Calculations on Li2BeI4 (I-42m, no. 121) with r2SCAN+rVV10 yield a valence-band separation E_v1 − E_v2 of 0.00 eV.
With r2SCAN, we obtain for K2SrZn3F12 (R-3m, no. 166) a calculated band-gap energy of 0.00 eV.
Calculations on Y6P3TeSe2 (C2/m, no. 12) with r2SCAN yield a formation energy from the elements of -1.95 eV/atom.
Calculations on Zr2IrCu (P21/m) with r2SCAN yield a distance between the nearest zirconium and iridium atoms of 2.72 Å and a distance between the nearest iridium and copper atoms of 2.74 Å.
With r2SCAN, we obtain for Li3SbSe3 (R3c, no. 161) a distance between the nearest lithium and selenium atoms of 2.54 Å and a distance between the nearest antimony and selenium atoms of 2.59 Å.
With r2SCAN, we obtain for Hf2Co4Ga3 (C2/m) a plasma energy of 2.50 eV, a square root of the mean-square Fermi velocity of 3.24 ×10⁵ m/s, a ρ_0 × λ of 27.1 ×10⁻¹⁶ Ω m², an ω_p,min of 0.65 eV, a plasma frequency along the direction where it is highest of 3.39 eV and a best-axis ρλ of 15.4 ×10⁻¹⁶ Ω m².
With r2SCAN, we obtain for BiCuO2 (R-3m, no. 166) an avg. Bader vol. (Bi) of 18.9 Å³, an avg. Bader vol. (Cu) of 20.9 Å³ and an avg. Bader vol. (O) of 14.5 Å³.
Calculations on Zr6PtIn2 (P-62m, no. 189) with r2SCAN yield a Zr-4d N(E_F) per eV per Zr atom of 0.99, a Pt-5d N(E_F) per eV per Pt atom of 0.16, an In-5s N(E_F) per eV per In atom of 0.019 and an In-5p N(E_F) per eV per In atom of 0.28.
Calculations on Cs3AuBrF (P2_1/m, no. 11) with r2SCAN+rVV10 yield an avg. Bader charge (Cs) of 0.83 e, an avg. Bader charge (Au) of -0.79 e, an avg. Bader charge (Br) of -0.83 e and an avg. Bader charge (F) of -0.87 e.
Calculations on Ti2TaW6 (C2/m, no. 12) with r2SCAN yield a hyperbolic bandwidth of 0.00 eV and an average interband contribution to Im(ε) in the 800–2500 nm range of 54.
Calculations on C6H8FeN8O2S2 (C2/c) with r2SCAN+rVV10 yield an effective mass of electrons of 13.00 m_e.
With r2SCAN+U, we obtain for MgFe(CO3)2 (P-1, no. 2) a total magnetic moment per atom of 0.00 Bohr magnetons per atom.
Calculations on La2CoF8 (C2/m, no. 12) with r2SCAN+U yield a band-gap shift per unit pressure of -13.6 meV/GPa, a calculated V(dE_g/dV) of 1.12 eV, a calculated a_V (lowest direct gap) of 0.59 eV, a logarithmic volume derivative of the magnetic moment of -0.01 and a bulk modulus of elasticity of 82.7 GPa.
With r2SCAN+U, we obtain for Ca2CrVO7 (Cm, no. 8) a m_e* along c of 1.8 m_e and an effective mass of electrons normal to the (100) plane of 5.1 m_e.
With r2SCAN, we obtain for Nb12AuGa3 (Pmmm, no. 47) a Ga 4p orbital occupancy per atom of 2.3 and an occupied Ga 4p band centre relative to E_F of -2.74 eV.
With r2SCAN, we obtain for VZn (P4/mmm, no. 123) a total magnetic moment per atom of 0.00 Bohr magnetons per atom.